r2SCAN+rVV10 gives a freestanding (112)-oriented tetragonal Hf$_{0.5}$Zr$_{0.5}$O$_2$ (P42/nmc) thin film with a thickness of 8 cation layers (Miller indices referred to a 3.6 × 3.6 × 5.2 Å cell, alternating Hf and Zr planes, 1 O each replaced by 2 Cl per surface per 37 Å² cell) (remark: not checked against measurements; it may have no barrier to the lower form; only metastable) a deviation of the cation interplanar spacing d_7,8 from its bulk value (planes indexed from the higher-vacuum-level surface) of -10.1 %.